| Crystal | Method | Remark | Result |
|---|---|---|---|
| melt-quenched amorphous Ca7Ti3 | DFT (r2SCAN) | a learned potential made the glass; the alloy has partly unmixed | harmonic heat capacity (500 K) 0.579 J/(g K); harmonic heat capacity (600 K) 0.582 J/(g K) |
| amorphous Si63Al17Ca10Ge10 oxide | r2SCAN+rVV10 | a learned potential made the glass | harmonic heat capacity (100 K) 0.263 J/(g K); harmonic heat capacity (150 K) 0.405 J/(g K); harmonic heat capacity (200 K) 0.523 J/(g K); harmonic heat capacity (250 K) 0.621 J/(g K); harmonic heat capacity (300 K) 0.701 J/(g K); harmonic heat capacity (400 K) 0.822 J/(g K) |
| glassy Ta22.5Si7.1O70.4 | r2SCAN+rVV10 | a learned potential made the glass | harmonic heat capacity (100 K) 0.138 J/(g K); harmonic heat capacity (150 K) 0.203 J/(g K); harmonic heat capacity (200 K) 0.255 J/(g K); harmonic heat capacity (250 K) 0.295 J/(g K); harmonic heat capacity (300 K) 0.326 J/(g K); harmonic heat capacity (400 K) 0.369 J/(g K) |
| amorphous Ca36B35Al29 oxide | r2SCAN+rVV10 | a learned potential made the glass | harmonic heat capacity (100 K) 0.310 J/(g K); harmonic heat capacity (150 K) 0.473 J/(g K); harmonic heat capacity (200 K) 0.602 J/(g K); harmonic heat capacity (250 K) 0.705 J/(g K); harmonic heat capacity (300 K) 0.789 J/(g K); harmonic heat capacity (400 K) 0.912 J/(g K) |
| glassy Si24.6B5.3La5.3O64.9 | r2SCAN+rVV10 | a learned potential made the glass | harmonic heat capacity (500 K) 0.783 J/(g K); harmonic heat capacity (600 K) 0.833 J/(g K) |
| glassy Si–B–O–N (34.7 at.% Si, 5.2 at.% B, 25.8 at.% O and 34.3 at.% N) | r2SCAN+rVV10 | a learned potential made the glass | harmonic heat capacity (500 K) 0.987 J/(g K); harmonic heat capacity (600 K) 1.06 J/(g K) |
| glassy SiN0.136 (2.424 g/cm3) | r2SCAN+rVV10 | a learned potential made the glass | harmonic heat capacity (100 K) 0.278 J/(g K); harmonic heat capacity (150 K) 0.444 J/(g K); harmonic heat capacity (200 K) 0.571 J/(g K); harmonic heat capacity (250 K) 0.660 J/(g K); harmonic heat capacity (300 K) 0.724 J/(g K); harmonic heat capacity (400 K) 0.804 J/(g K) |
| amorphous Ca55Mg45 | DFT (r2SCAN) | a learned potential made the glass | harmonic heat capacity (100 K) 0.549 J/(g K); harmonic heat capacity (150 K) 0.649 J/(g K); harmonic heat capacity (200 K) 0.692 J/(g K); harmonic heat capacity (250 K) 0.714 J/(g K); harmonic heat capacity (300 K) 0.726 J/(g K); harmonic heat capacity (400 K) 0.739 J/(g K) |